At the r²SCAN+rVV10 level, the reaction C3H7O* + H2O → iPrOH + OH* at a full inhibitor layer of isopropanol (bound by iPrOH + OH* → C3H7O* + H2O; 5.0 per nm²) on amorphous HfO2 with 6.7 OH/nm² (1.19 nm² cell) (remark: this method missed its lab check on layers' densities and losses; one patch of a glass that a learned potential made; other bonds change too; the product isn't quite the equation's) shows a net reaction energy with reactants and products at infinite separation of 0.09 eV.